First-principles data

hybrid DFT (HSE06) gives La2Pt2Mg (space group Immm) a theoretical energy band gap of 0.00 eV.

SCAN+rVV10 predicts that HgMg2O3 (space group P-6m2) has a theoretical energy band gap of 0.00 eV.